rev-vdW-DF2 gives Ta(CH3)2Cl2 adsorbed on the N-terminated (10-11) surface of ε-TaN (remark: some starts fell apart, so it may be short-lived) a Bader net charge Q_ads of -0.28 e, a ΔΦ_ads at an area of 1.12 nm² per adsorbate of 0.18 eV and an upper end of the adsorbate's harmonic vibrational spectrum of 3034 cm^-1.

ωB97M-V//ωB97X-D3(BJ) predicts that the gas-phase dissociative electron attachment e⁻ + B(OiPr)3 → B(OiPr)2⁻ + OiPr (remark: not checked against measurements) has an E_th (thermochemical, 0 K) of 5.32 eV.